Computed values

- cation–anion codoped Pca2₁ ZrO<sub>2</sub> (V on 6.25% of cation sites, N on 3.12% of anion sites), σ = 0, single SQS configuration, Zr<sub>30</sub>V<sub>2</sub>O<sub>62</sub>N<sub>2</sub>: r2SCAN (remark: not checked against measurements) average ion-clamped dielectric constant ε<sub>∞</sub> 5.20
- tetragonal P42/nmc Hf<sub>0.5</sub>Zr<sub>0.5</sub>O<sub>2</sub> with Ba and Nb substituting 6.25% and 12.5% of the cations, respectively, σ = 0, single SQS configuration, Hf<sub>13</sub>Zr<sub>13</sub>Nb<sub>4</sub>Ba<sub>2</sub>O<sub>64</sub>: LDA (remark: not checked against measurements; the tetragonal cell is distorted, and is tetragonal only on average; the cell is held, and may deform if free) average ion-clamped dielectric constant ε<sub>∞</sub> 5.42
- monoclinic P21/c ZrO<sub>2</sub> with 12.5% cation-site Ho doping and 3.12% of O sites vacant for charge compensation, σ = 0, single SQS configuration, Zr<sub>28</sub>Ho<sub>4</sub>O<sub>62</sub>: PBEsol (remark: not checked against measurements) average ion-clamped dielectric constant ε<sub>∞</sub> 5.12
- monoclinic Hf<sub>0.5</sub>Zr<sub>0.5</sub>O<sub>2</sub>, space group P21/c, with Sr on 6.25% and W on 6.25% of cation sites, σ = 0, single SQS configuration, Hf<sub>14</sub>Zr<sub>14</sub>Sr<sub>2</sub>W<sub>2</sub>O<sub>64</sub>: HSE06 (remark: not checked against measurements) average ion-clamped dielectric constant ε<sub>∞</sub> 4.43
- monoclinic (P21/c) HfO2 with Sc on 6.25% of the cation sites and P on 6.25% of the cation sites, stress-free, one quasi-random Hf28Sc2P2O64 cell: HSE06 (remark: not checked against measurements) average ion-clamped dielectric constant ε<sub>∞</sub> 4.12
- Zn,W-codoped polar orthorhombic Hf<sub>0.5</sub>Zr<sub>0.5</sub>O<sub>2</sub> (Pca2₁) with 3.12% Zn and 3.12% W on the cation sites, σ = 0, single SQS configuration, Hf<sub>15</sub>Zr<sub>15</sub>ZnWO<sub>64</sub>: LDA (remark: not checked against measurements) average ion-clamped dielectric constant ε<sub>∞</sub> 5.42
- monoclinic ZrO<sub>2</sub>, space group P21/c, with Ge on 3.12% and Ce on 3.12% of cation sites, σ = 0, single SQS configuration, Zr<sub>30</sub>GeCeO<sub>64</sub>: r2SCAN (remark: not checked against measurements) average ion-clamped dielectric constant ε<sub>∞</sub> 4.88
- monoclinic HfO<sub>2</sub>, space group P21/c, with Ba on 3.12% and Ta on 6.25% of cation sites, σ = 0, single SQS configuration, Hf<sub>29</sub>Ta<sub>2</sub>BaO<sub>64</sub>: LDA (remark: not checked against measurements) average ion-clamped dielectric constant ε<sub>∞</sub> 5.08
- monoclinic (P21/c) HfO<sub>2</sub> with La on 12.5% of the cation sites and compensating vacancies on 3.12% of the O sites, with the dopants filling adjacent cation planes in turn, normal to the polar phase's a axis, Hf<sub>28</sub>La<sub>4</sub>O<sub>62</sub> supercell, zero stress: HSE06 (remark: not checked against measurements) average ion-clamped dielectric constant ε<sub>∞</sub> 4.22
- Sr,Ta-codoped polar orthorhombic HfO<sub>2</sub> (Pca2₁) with 6.25% Sr and 12.5% Ta on the cation sites, σ = 0, single SQS configuration, Hf<sub>26</sub>Ta<sub>4</sub>Sr<sub>2</sub>O<sub>64</sub>: HSE06 (remark: not checked against measurements) average ion-clamped dielectric constant ε<sub>∞</sub> 4.45
- monoclinic (P21/c) Hf0.5Zr0.5O2 with Sc on 3.12% of the cation sites and F on 1.56% of the anion sites, stress-free, one quasi-random Zr16Hf15ScO63F cell: LDA (remark: not checked against measurements) average ion-clamped dielectric constant ε<sub>∞</sub> 5.10
- La/H co-substituted tetragonal Hf<sub>0.5</sub>Zr<sub>0.5</sub>O<sub>2</sub> of space group P42/nmc, with La on 6.25% of cation sites and H on 3.12% of anion sites, σ = 0, single SQS configuration, Hf<sub>15</sub>Zr<sub>15</sub>La<sub>2</sub>O<sub>62</sub>H<sub>2</sub>: HSE06 (remark: not checked against measurements; the tetragonal cell is distorted, and is tetragonal only on average) average ion-clamped dielectric constant ε<sub>∞</sub> 4.58
- silicon-doped Hf<sub>0.75</sub>Zr<sub>0.25</sub>O<sub>2</sub>, monoclinic P21/c polymorph, 3.12% cation-site doping, σ = 0, single SQS configuration, Hf<sub>23</sub>Zr<sub>8</sub>SiO<sub>64</sub>: LDA (remark: not checked against measurements) average ion-clamped dielectric constant ε<sub>∞</sub> 5.03
- polar orthorhombic (Pca21) Hf0.5Zr0.5O2 with La on 6.25% of the cation sites and Cl on 3.12% of the anion sites, stress-free, one quasi-random Hf15Zr15La2O62Cl2 cell: r2SCAN (remark: not checked against measurements) average ion-clamped dielectric constant ε<sub>∞</sub> 4.90
- cation–anion codoped Pca2₁ ZrO<sub>2</sub> (Al on 3.12% of cation sites, H on 1.56% of anion sites), σ = 0, single SQS configuration, Zr<sub>31</sub>AlO<sub>63</sub>H: r2SCAN (remark: not checked against measurements) average ion-clamped dielectric constant ε<sub>∞</sub> 5.01
- monoclinic Al:ZrO<sub>2</sub> (space group P21/c) with 6.25% Al on the cation sublattice, 1.56% compensating vacancies on the O sublattice and sequential dopant filling of adjacent cation layers perpendicular to the polar phase's c axis, Zr<sub>30</sub>Al<sub>2</sub>O<sub>63</sub> supercell, zero stress: r2SCAN (remark: not checked against measurements) average ion-clamped dielectric constant ε<sub>∞</sub> 4.72
- tetragonal (P42/nmc) Hf0.5Zr0.5O2 with La on 9.38% of the cation sites and V on 9.38% of the cation sites, stress-free, one quasi-random Hf13Zr13La3V3O64 cell: HSE06 (remark: not checked against measurements; the tetragonal cell is distorted, and is tetragonal only on average) average ion-clamped dielectric constant ε<sub>∞</sub> 4.61
- tetragonal (P42/nmc) Hf<sub>0.5</sub>Zr<sub>0.5</sub>O<sub>2</sub> doped with 12.5 at.% Ti (cation basis), in-plane cell vectors of the polar phase's (001) plane scaled by -2% biaxial strain, own orientation of lowest energy, one special quasi-random Hf<sub>14</sub>Zr<sub>14</sub>Ti<sub>4</sub>O<sub>64</sub> cell: PBEsol (remark: not checked against measurements; the tetragonal cell is distorted, and is tetragonal only on average) average ion-clamped dielectric constant ε<sub>∞</sub> 5.48
- tetragonal (P42/nmc) Hf0.25Zr0.75O2 with Ti on 6.25% of the cation sites, stress-free, one quasi-random Zr23Hf7Ti2O64 cell: r2SCAN (remark: not checked against measurements; the cell is held, and may deform if free) average ion-clamped dielectric constant ε<sub>∞</sub> 5.05
- tetragonal P42/nmc Hf<sub>0.5</sub>Zr<sub>0.5</sub>O<sub>2</sub> with La and Mo substituting 12.5% and 6.25% of the cations, respectively, σ = 0, single SQS configuration, Hf<sub>13</sub>Zr<sub>13</sub>La<sub>4</sub>Mo<sub>2</sub>O<sub>64</sub>: PBEsol (remark: not checked against measurements; the tetragonal cell is distorted, and is tetragonal only on average) average ion-clamped dielectric constant ε<sub>∞</sub> 5.40
- tetragonal (P42/nmc) HfO2 with Al on 6.25% of the cation sites and H on 3.12% of the anion sites, stress-free, one quasi-random Hf30Al2O62H2 cell: HSE06 (remark: not checked against measurements; the tetragonal cell is distorted, and is tetragonal only on average; the cell is held, and may deform if free) average ion-clamped dielectric constant ε<sub>∞</sub> 4.36
- europium-doped tetragonal Hf<sub>0.5</sub>Zr<sub>0.5</sub>O<sub>2</sub> (space group P42/nmc) with Eu on 12.5% of its cation sites and compensating vacancies on 3.12% of its O sites, σ = 0, single SQS configuration, Hf<sub>14</sub>Zr<sub>14</sub>Eu<sub>4</sub>O<sub>62</sub>: HSE06 (remark: not checked against measurements; the tetragonal cell is distorted, and is tetragonal only on average; nearer to cubic than to tetragonal) average ion-clamped dielectric constant ε<sub>∞</sub> 4.50
- monoclinic (P21/c) HfO2 with Sc on 3.12% of the cation sites and P on 3.12% of the cation sites, stress-free, one quasi-random Hf30ScPO64 cell: r2SCAN (remark: not checked against measurements) average ion-clamped dielectric constant ε<sub>∞</sub> 4.45
- cation–anion codoped Pca2₁ Hf<sub>0.5</sub>Zr<sub>0.5</sub>O<sub>2</sub> (Al on 3.12% of cation sites, H on 1.56% of anion sites), σ = 0, single SQS configuration, Zr<sub>16</sub>Hf<sub>15</sub>AlO<sub>63</sub>H: HSE06 (remark: not checked against measurements) average ion-clamped dielectric constant ε<sub>∞</sub> 4.54
- praseodymium-doped tetragonal Hf<sub>0.5</sub>Zr<sub>0.5</sub>O<sub>2</sub> (space group P42/nmc) with Pr on 18.8% of its cation sites and compensating vacancies on 4.69% of its O sites, σ = 0, single SQS configuration, Hf<sub>13</sub>Zr<sub>13</sub>Pr<sub>6</sub>O<sub>61</sub>: LDA (remark: not checked against measurements; the tetragonal cell is distorted, and is tetragonal only on average; the cell is held, and may deform if free; nearer to cubic than to tetragonal) average ion-clamped dielectric constant ε<sub>∞</sub> 5.21
- monoclinic P21/c Hf<sub>0.5</sub>Zr<sub>0.5</sub>O<sub>2</sub> with 6.25% cation-site Pr doping and 1.56% of O sites vacant for charge compensation, σ = 0, single SQS configuration, Hf<sub>15</sub>Zr<sub>15</sub>Pr<sub>2</sub>O<sub>63</sub>: PBEsol (remark: not checked against measurements) average ion-clamped dielectric constant ε<sub>∞</sub> 5.07
- tetragonal (P42/nmc) HfO<sub>2</sub> doped with 6.25 at.% Sn (cation basis), in-plane cell vectors of the polar phase's (001) plane scaled by 0% biaxial strain, own orientation of lowest energy, one special quasi-random Hf<sub>30</sub>Sn<sub>2</sub>O<sub>64</sub> cell: r2SCAN (remark: not checked against measurements; the tetragonal cell is distorted, and is tetragonal only on average) average ion-clamped dielectric constant ε<sub>∞</sub> 4.66
- lithium-doped tetragonal Hf<sub>0.5</sub>Zr<sub>0.5</sub>O<sub>2</sub> (space group P42/nmc) with Li on 6.25% of its cation sites and compensating vacancies on 4.69% of its O sites, σ = 0, single SQS configuration, Hf<sub>15</sub>Zr<sub>15</sub>Li<sub>2</sub>O<sub>61</sub>: r2SCAN (remark: not checked against measurements; the tetragonal cell is distorted, and is tetragonal only on average; the cell is held, and may deform if free; nearer to cubic than to tetragonal) average ion-clamped dielectric constant ε<sub>∞</sub> 4.70